Simulation summary

Sn3Y2La3 (No. 193) by r2SCAN -> mean Bader effective charge Q_B of La 1.15 e, mean Bader effective charge Q_B of Y 1.43 e, mean Bader effective charge Q_B of Sn -2.08 e